Calculated properties

When Ti<sub>2</sub>W<sub>2</sub>AlC<sub>3</sub> (R-3m) is calculated with DFT (r2SCAN), the net spin moment is 0.00 Bohr magnetons per atom.